Rb2Co2O5 [Cccm, orthorhombic] by r2SCAN+U -> maximum on-site magnetic moment 2.79 Bohr magnetons, spontaneous magnetization 0.00 T, min(E_non-FM) − E_FM -496 meV per magnetic atom